Hf6ZrCN6 (Cm) was studied in r²SCAN+SOC, where its electronic density of states near the Fermi level (within about 0.4 eV) equals 0.266 states/eV per atom.
ordered Ni5Si0.5Ge0.5 (P-1, No. 2) was studied in r²SCAN-L, where its electronic density of states near the Fermi level (within about 0.4 eV) equals 1.145 states/eV per atom, its spin polarization P close to the Fermi level equals -28.10 % and its maximum spin magnetic moment on a single atom equals 0.312 μ_B.
Within PBEsol, Te on the Sb site (site 2 of 3) in AsGa3InSb3 (Pm, No. 6) (1 in 12) is found to have an electronic density of states near the Fermi level (within about 0.4 eV) of 0.203 states/eV per atom.
Within PBEsol, Ag2Al3La (P6/mmm, No. 191) is found to have an electronic density of states near the Fermi level (within about 0.4 eV) of 0.306 states/eV per atom.